Calculated properties

1. gaseous GaEt2Cl, name: chlorodiethylgallium: CCSD(T)//ωB97X-D3(BJ) ionization energy without geometry relaxation 9.55 eV
2. appearance of O⁺ from gaseous MoO2 under electron impact (co-products: MoO + 2 e⁻): r2SCAN-D4//ωB97X-D3(BJ) (remark: not checked against measurements) 0 K thermochemical threshold energy 20.24 eV
3. gaseous Pt(CO)3(NH3), name: amminetricarbonylplatinum: binary-encounter-Bethe (BEB) theory on Hartree-Fock orbitals with an ωB97M-V threshold (remark: not checked against measurements; Hartree-Fock's electronic state may differ from DFT's) Maxwellian-averaged ionization rate coefficient at an electron temperature of 2 eV 6.8e-16 m³/s, Maxwellian-averaged ionization rate coefficient at an electron temperature of 3 eV 4.2e-15 m³/s, Maxwellian-averaged ionization rate coefficient at an electron temperature of 5 eV 2.3e-14 m³/s, Maxwellian-averaged ionization rate coefficient at an electron temperature of 10 eV 1.1e-13 m³/s
4. thermal ALD of NiSi on Ni/Si-terminated NiSi(111) from Ni(tmeda)Cl2, then Si3H8, doses: 10 Pa for 2 s then 100 Pa for 10 s, with 5 s purges, tmeda: tetramethylethylenediamine: a mean-field microkinetic model on optB88-vdW//rev-vdW-DF2 (worse than guessing on published processes) (remark: this model missed its lab check; growth from the precursor alone may be false; the model has no sink for the precursor's carbon, so any that stays limits growth; no sign that the precursor is stable; some by-products' volatility is assumed) upper temperature limit of the ALD window (scanned from 50 to 400 °C) 150 °C
5. surface reaction CHC_ads → CH_ads + C_ads over Cu(111): harmonic transition-state theory on optB88-vdW//rev-vdW-DF2 (remark: the same calculation in rev-vdW-DF2 missed its lab check on barriers; the saddle has no imaginary mode on a rigid slab) log10 of the forward rate constant in s⁻¹ at 200 °C -16.8, log10 of the forward rate constant in s⁻¹ at 300 °C -11.7, log10 of the forward rate constant in s⁻¹ at 400 °C -8.1, lg(k_rev/s⁻¹) at 300 °C, site-normalised, unit coverages 10.1
6. an adatom of O on free-standing monolayer GeSe (puckered): r2SCAN+rVV10 (remark: the same atoms are lower as another defect; not checked against measurements) binding energy of the free neutral atom to the sheet (positive if bound) 4.15 eV
7. bare Ge(100), with buckled dimers (p(2×2)), N atom (in C9H24HfN3; bonded to 2 C and Hf, and to Ge of the surface; one of 2 alike) of the adsorbed product of the step Hf(NEtMe)4 → Hf(NEtMe)3* + NEtMe*, coverage 0.78 per nm²: r2SCAN+rVV10 (remark: the product may have lower forms) shortest N–C bond 1.48 Å, longest N-C bond distance 1.49 Å, N–Hf bond length 2.31 Å, d(N–Ge_surf) 2.02 Å, perpendicular height above the outermost heavy atom of the adsorbate-free substrate 1.3 Å
8. hcp magnesium in P63/mmc: PBEsol + Boltzmann transport electrical resistivity due to phonon scattering at 295 K, current along a 3.94 μΩ·cm, ρc(295 K), phonon-limited 3.34 μΩ·cm, ρph,avg at 295 K (average over directions) 3.72 μΩ·cm
9. F-doped silicon oxide (SiOF) with 7 at.% F (amorphous Si36F8O68 model), reaction Si-O + HCl → Si-Cl + H-O of one molecule with one Si-O bond, at one 1.63 Å bond picked for a low transition state, with the attacked Si bonded to 4 O, and the leaving O to 2 Si at an angle of 132° to the bond: r2SCAN on r2SCAN+rVV10 geometries (remark: the same calculation in r2SCAN+rVV10 missed its lab check on reaction energies; the glass is a bond-switching model) reaction energy relative to the gas-phase molecule and the pristine glass (negative = exothermic) 0.99 eV
10. tetragonal-phase ZrO2 (P42/nmc) with substitutional nitrogen on 3.12% of the anion sublattice and 1.56% of oxygen sites left empty as compensating vacancies, clamped to the polar phase's (111) plane at 0% biaxial strain, in its own lowest orientation, Zr32O61N2 cell: r2SCAN+rVV10 ρ 6.052 g/cm^3, effective polar optical phonon frequency 224 cm^-1
11. an O vacancy near the interface of amorphous HfO2 on monolayer MoS2, 3.1 Å into the amorphous HfO2 from interface 1, total charge +1, reaction: H in the O vacancy → the vacancy + H on a nearby anion: HSE06+D3(BJ) (remark: one path at one site in one model; the products have a lower arrangement; not checked against measurements) backward barrier 0.47 eV, ΔE_rxn 1.96 eV
12. a free-standing (0001) film of 3 cation layers cut from wurtzite (P63mc) GaN, 2×2 cell, with 1 × (N³⁻ added on the positive face and N³⁻ taken off on the negative face) per 35 Å² cell: r2SCAN+rVV10 (remark: not checked against measurements; unsure, as the film's gap is nearly or fully closed in r2SCAN+rVV10; rough) E(triplet) − E(singlet) 0.7 eV
13. Si/Ti-terminated Ti5Si3(0001) with adsorbed CH3C(CH3)O: optB88-vdW//rev-vdW-DF2 (remark: the same calculation in rev-vdW-DF2 missed its lab check on binding energies; the program warned about an electronic state) harmonic-oscillator adsorption free energy at 10 Pa, 200 °C -1.37 eV, harmonic-oscillator adsorption free energy at 10 Pa, 300 °C -1.09 eV, harmonic-oscillator adsorption free energy at 10 Pa, 400 °C -0.81 eV
14. Cu(acac)2 in the solid state, molecular crystal, space group P21/c, 2 formula units per primitive cell: PBE0-D4//rev-vdW-DF2 (remark: the same calculation in rev-vdW-DF2 missed its lab check on differences between like compounds; melting and decomposition are ignored; this method overstates metal-organics' vapor pressures, on average over tenfold; a very soft mode may overstate the entropy and pressure) log10(p_vap/Pa) at 25 °C -3.9, log10(p_vap/Pa) at 100 °C 0.4, log10(p_vap/Pa) at 150 °C 2.4, log10(p_vap/Pa) at 200 °C 3.9, sublimation point at 1 Torr 416 K
15. β-Si3N4(0001) with 6.0 NH2 and 6.0 NH per nm², band of the antisymmetric N-H stretch of hydrogen-bonded NH2 bonded to Si (the higher in wavenumber of 2 such; one mode per cell) at the reacting site after the step N-MoF5* + N2H4 → N-MoF4(NHNH2)* + HF (earlier: MoF6 binds at N-H and loses F as HF; one surface proton had also moved), 1.5 nm² cell: rev-vdW-DF2 (remark: not checked against measurements; the product may have lower forms) IR intensity per cell from the dynamic dipole normal to the surface 4.0 km/mol
16. Pca2₁ ZrO2 with 12.5% Gd on cation sites, compensated by vacancies on 3.12% of O sites, stress-free, one quasi-random Zr28Gd4O62 cell: r2SCAN+rVV10 (remark: not checked against measurements; a more distorted form of the stress-free polar phase is lower) VRH bulk modulus 206 GPa, Hill shear modulus, GH 88 GPa
17. adsorbed Cl atom on the Pt(111) surface, 2.1 Cl atoms/nm², most stable site: rev-vdW-DF2 frequency ν of the softest of the three localized Cl modes with the host held fixed 109 cm^-1, middle of the three vibrational frequencies of Cl (host atoms fixed) 113 cm^-1, wavenumber ν̃ of the highest of three localised chlorine vibrations in a static lattice 205 cm^-1
18. the reaction CH2NC* → CHNC* + H* on Ni-terminated δ-Ni2Si(100) (axes b < a < c): rev-vdW-DF2 d(C–H) at the transition state for the bond being cleaved 1.78 Å, ν‡ (magnitude of the imaginary frequency, fixed slab) 607 cm^-1, net adsorbate charge at the transition state from Bader analysis -0.66 e, ZPE correction to the forward barrier -0.15 eV
19. HfF4(100) surface, reaction Hf* + 4 F* + 2 Hacac(g) → Hf vacancy + HfF2(acac)2(g) + 2 HF(g) at a top Hf atom (originally bonded to 6 F), 1.52 nm² cell: r2SCAN+rVV10 (remark: this method missed its lab check on which materials etch) ΔE_overall per atom removed 3.07 eV
20. asymmetric (-2 0 1)/(-9 1 2) interface between θ-CuAl2 grains misoriented by 45°: LAK + Landauer transport (remark: the same calculation in r2SCAN missed its lab check on pure metals' clean boundaries) specific resistance 0.958 fΩ m², average electron reflection coefficient, incident from the (-2 0 1) grain 47.0 %, average electron reflection coefficient, incident from the (-9 1 2) grain 46.4 %, Landauer conductance per unit area 0.4874 ×10¹⁵ S/m²
21. CsCl-type AuY, r2SCAN structure: r2SCAN with spin–orbit coupling + Boltzmann transport with a constant mean free path (remark: the same calculation in r2SCAN missed its lab check) normal Hall coefficient at 295 K (low field, negative for n-type conduction) 0.161 ×10⁻¹⁰ m³/C
22. NO adsorbed on Si-terminated ZrSi2(021) (axes c < a < b): rev-vdW-DF2 (remark: this method missed its lab check on binding energies; the surface itself rearranges) harmonic-oscillator adsorption free energy at 10 Pa, 200 °C -1.64 eV, harmonic-oscillator adsorption free energy at 10 Pa, 300 °C -1.38 eV, harmonic-oscillator adsorption free energy at 10 Pa, 400 °C -1.13 eV
23. loss of NO from Fe(CO)2(NO) to give Fe(CO)2 in the gas phase: ωB97M-V//ωB97X-D3(BJ) (remark: not checked against measurements; the double hybrid and the other functionals disagree; spin-contaminated) bond dissociation energy at 0 K 1.93 eV
24. gaseous Ru(OAc), name: (acetato)ruthenium: r2SCAN-D4//ωB97X-D3(BJ) electronic spin-state splitting E_doublet − E_quartet 0.40 eV
25. clean Si0.5Ge0.5(001)-2×1, band of the wag of AsH2 bonded to Si (one mode per cell) at the reacting site after the step AsH3(g) → AsH2* + H* (at the two atoms of one dimer (bare Si and bare Si)), 2.5 nm² cell: r2SCAN+rVV10 (remark: the product may have lower forms) band position (harmonic approximation) 591 cm^-1, harmonic vibrational frequency upon H-to-D isotopic substitution 443 cm^-1
26. gas-phase dissociative ionization e⁻ + BCl2(OiPr) → BCl2 + OiPr⁺ (rearranged) + 2 e⁻: PBE0-D3(BJ)//ωB97X-D3(BJ) (remark: not checked against measurements) 0 K thermochemical threshold energy 11.33 eV
27. C2H5(ads) → CH3CH(ads) + H(ads) on Al-terminated Al3Ta(110): optB88-vdW//rev-vdW-DF2 (remark: not checked against measurements) reaction energy with each species adsorbed separately 0.58 eV
28. Rh in Fm-3m, H trapped at a vacancy, H next to 3 Rh: r²SCAN shortest H-Rh interatomic distance 1.82 Å, H offset from the closest perfect-lattice Rh position (a vacancy) 1.24 Å
29. SnO2 (P42/mnm) doped on the Sn site at an atomic ratio Ta/(Ta+Sn) of 6.25% (1.7×10²¹ cm⁻³), periodic array of neutral dopants, at the undoped r2SCAN lattice, no spin-orbit coupling: TASK on r2SCAN geometries (remark: not checked against measurements; dopant states pin the Fermi level, so the carrier count is an estimate) mean energy of the second-lowest Ta d level in the conduction band (above the valence band edge) 4.18 eV, bottom of the second-lowest Ta d level in the conduction band (above the valence band edge) 4.08 eV, top of the second-lowest Ta d level in the conduction band (above the valence band edge) 4.23 eV, filling of the second-lowest Ta d level in the conduction band 2 %, share on Ta of the second-lowest Ta d level in the conduction band 65 %
30. baddeleyite-type hafnium oxide, O vacancy complexed with substitutional N on the O site, charge 0, spin 1/2, on the O site with 4 Hf at a mean 2.20 Å and the O site with 3 Hf at a mean 2.08 Å, about C1 symmetry, nucleus: O with 3 Hf at 2.05 to 2.12 Å, 3.62 Å from the atom with the most spin: r2SCAN on HSE06 geometries e²qQ/h for ¹⁷O 0.80 MHz, spin-up minus spin-down electron count in the atom's Voronoi cell 0.043 electrons
31. wurtzite-phase GaN(0001) film with top and bottom RuAl(110) electrodes shorted together, 8 cation planes thick, CsCl-type RuAl strained to fit the film, abrupt single-domain model: r2SCAN+rVV10 (remark: this method missed its lab check; the electrode is strained by up to 7.6%; includes any change in the interface's bonding) change in electron Schottky barrier height on polarization reversal (P away from minus toward the electrode) -0.40 eV, Φn(P away from electrode) − Φn(P toward electrode), scaled to a thick film -0.40 eV, effective screening length λ -0.013 Å
32. I-covered Co(0001) (1.2 I atoms per nm² on the terrace), etch step *Co + *I → CoI(g) (the Co is an adatom, and takes I from the terrace), 0.84 nm² cell: transition-state theory on r2SCAN+rVV10 (remark: not checked against measurements; a higher saddle may lie on the way; the products lie above the transition state) log10(k [s⁻¹]) of the activated step at 25 °C 9.8, log10(k [s⁻¹]) of the activated step at 250 °C 10.9, log10(k [s⁻¹]) of the activated step at 600 °C 11.6